Computed values

crystal; space group; method; r2SCAN electronic specific heat coefficient γ, including any spin-orbit correction [mJ/(mol K²)]
Mg7In5; C2/m; r²SCAN with the coupling to phonons; 17.03